{"formula": "CsCu₂Br₃", "sg": "Cmcm", "xc": "r2SCAN+rVV10", "ΔHf [eV atom⁻¹]": -0.9}
{"formula": "GaP with Mg impurities at 10^16.8 cm⁻³, grown at 850 °C under conditions corresponding to 0.8 on a scale from anion-poor (0) to anion-rich (1)", "xc": "r2SCAN", "log10 of the hole concentration in cm⁻³": 16.79, "acceptor ionisation energy [eV]": 0.0392, "solute supersaturation Δμ [eV]": -0.842}
{"formula": "Zr₃Pd₅", "sg": "P4/nmm", "xc": "r2SCAN", "ρ [g/cm³]": 9.52, "energy relative to the most stable decomposition products [meV atom⁻¹]": 30, "crystal binding energy relative to isolated atoms [eV atom⁻¹]": 5.44, "DOS(EF) [per eV per atom]": 0.58}
{"formula": "LuB (010) surface", "sg": "Cmcm", "xc": "PBE", "WF [eV]": 3.4}
{"formula": "Nb₃BS", "sg": "Cmcm", "xc": "r2SCAN+rVV10", "ρ [g/cm³]": 7.19, "energy relative to the most stable decomposition products [meV atom⁻¹]": 65, "crystal binding energy relative to isolated atoms [eV atom⁻¹]": 6.72, "DOS(EF) [per eV per atom]": 0.40}
{"formula": "Al incorporated in Si(001) at ε = +2.5% under Sb exposure with Δμ(Sb) = −0.13 eV", "xc": "r2SCAN", "excess surface free energy per unit area [J/m2]": 0.409, "chemical potential at which the surface clears [eV]": -1.13, "mean surface stress ⟨f⟩ [N/m]": 0.101, "absolute chemical potential offset from the nearest phase boundary [eV]": 0.96}
{"formula": "GaN: GaN with 2 Mg, 1 O and 2 H added, and 2 Ga and 1 N removed, in charge state −1, structure ff5120", "xc": "PBEsol", "relative energy (starting structure = 0) [eV]": -1.18}
{"formula": "LiOs", "sg": "P4/nmm", "xc": "PBE", "ρ [g/cm³]": 11.25, "crystal binding energy relative to isolated atoms [eV atom⁻¹]": 4.78, "DOS(EF) [per eV per atom]": 0.92}
{"formula": "Pt₃Cd", "sg": "Cmmm", "xc": "PBE", "average volume per atom [Å3/atom]": 16}
{"formula": "cubic potassium metatantalate", "measured": "density 7.012 g/cm³ (cubic perovskite)", "xc": "r2SCAN+rVV10", "ρ [g/cm³]": 7.05, "energy relative to the most stable decomposition products [meV atom⁻¹]": -96, "crystal binding energy relative to isolated atoms [eV atom⁻¹]": 6.55}
{"formula": "lucabindiite (KAs₄O₆Cl)", "xc": "r2SCAN+rVV10", "ρ [g/cm³]": 3.76, "energy relative to the most stable decomposition products [meV atom⁻¹]": -12, "crystal binding energy relative to isolated atoms [eV atom⁻¹]": 4.11}
{"formula": "Ca₃Ir₄Ge₄ (310) surface", "sg": "I4̄3m", "xc": "r2SCAN+rVV10", "surface energy [J/m2]": 1.6}
{"formula": "BaDyCuTe3", "sg": "Cmcm", "xc": "r2SCAN+rVV10", "ρ [g/cm³]": 6.72, "energy relative to the most stable decomposition products [meV atom⁻¹]": -37}
{"formula": "WSe₂ with Ta impurities at 10^20.6 cm⁻³, grown at 1100 °C under conditions corresponding to 0.6 on a scale from anion-poor (0) to anion-rich (1)", "xc": "r2SCAN", "log10 of the hole concentration in cm⁻³": 20.60, "acceptor ionisation energy [eV]": 0.0911, "log10 concentration at the solubility limit (at./cm³)": 21.02, "solute supersaturation Δμ [eV]": -0.286}
{"formula": "Ac", "sg": "Fm-3m", "case": "(100) surface", "xc": "r2SCAN", "surface energy [J/m2]": 0.6}
{"formula": "TlBiF₈", "sg": "Cmmm", "xc": "r2SCAN", "electron effective mass m* [m0]": 1.32}